First-principles data

We ran HSE06 on the (100) surface of SrNi2Sb2 (P4/nmm) (6.7 Å film) (remark: doubtful: it includes the strain energy of another functional's geometry) and found that its surface energy σ is 0.79 J m-2. When the (100) surface of Rh4Co (C2/m) (11.4 Å film) is calculated with PBEsol, the surface energy σ is 2.93 J m-2.